With r²SCAN+rVV10, we obtain for HNMe2 adsorbed on Si(111), with one H on each top Si atom (coverage 0.87 per nm², intact) a deformation energy of the surface of 0.02 eV, a deformation energy of the adsorbate of 0.00 eV, an interaction energy of the deformed adsorbate and surface of -0.29 eV and a nonlocal dispersion term of the adsorption energy of -0.19 eV. With r²SCAN+rVV10, we obtain for bis(bis(trimethylsilyl)amido)germanium adsorbed on α-cristobalite SiO2(101) with 4.9 single silanols per nm² (adsorbed without dissociation, 0.61/nm²) a deformation energy of the surface of 0.13 eV, a deformation energy of the adsorbate of 0.05 eV, an interaction energy of the deformed adsorbate and surface of -1.07 eV and a nonlocal dispersion term of the adsorption energy of -0.64 eV. With r²SCAN+rVV10, we obtain for the AlCl₃/α-Al₂O₃(0001) adsorption system, bare surface (molecularly adsorbed at 0.73 per nm²) a deformation energy of the surface of 2.50 eV, a deformation energy of the adsorbate of 3.90 eV, an interaction energy of the deformed adsorbate and surface of -12.10 eV, a nonlocal dispersion term of the adsorption energy of -0.43 eV, a zero-point energy change on adsorption of 0.05 eV and a highest harmonic wavenumber of the adsorbate of 590 cm-1. Calculations on Si<sub>2</sub>Cl<sub>6</sub> on the chlorinated monoclinic HfO<sub>2</sub>(-111) slab, terminal Cl at 2.3 nm⁻² and bridging Cl at 6.9 nm⁻² (adsorbed without dissociation, 0.76/nm²) with r²SCAN+rVV10 yield a deformation energy of the surface of 0.00 eV, a deformation energy of the adsorbate of 0.08 eV, an interaction energy of the deformed adsorbate and surface of -0.54 eV and a nonlocal dispersion term of the adsorption energy of -0.41 eV. Calculations on CO on the (0001) face of β-Si<sub>3</sub>N<sub>4</sub> with surface densities of 6.0 nm⁻² F and 6.0 nm⁻² NH (adsorbed without dissociation, 0.67/nm²) with r²SCAN+rVV10 yield a deformation energy of the surface of 0.01 eV, a deformation energy of the adsorbate of 0.00 eV, an interaction energy of the deformed adsorbate and surface of -0.19 eV, a nonlocal dispersion term of the adsorption energy of -0.10 eV, a zero-point energy change on adsorption of 0.02 eV and a highest harmonic wavenumber of the adsorbate of 2209 cm-1.